Within r²SCAN, Zr₂TiO₆ (space group P4₂/mnm) is found to have a static dielectric constant of 78.
Within r2SCAN and r2SCAN+rVV10, CdZnSe₂ (space group I4̄2d) is found to have a static dielectric constant of 10.